Simulation summary

AlCsSe₂ (Ama2, no. 40)
functional: PBEsol
lowest optical phonon at the zone centre (negative if imaginary): 21.14 cm⁻¹